cyclo[CH(SiH2)CHCHCHCH]/RhSi(011) (MnP type, Si termination, axes b < a < c) by optB88-vdW//rev-vdW-DF2 (remark: the same calculation in rev-vdW-DF2 missed its lab check) => formation energy (against SiH4(g), CH4(g) and H2(g)) 3.56 eV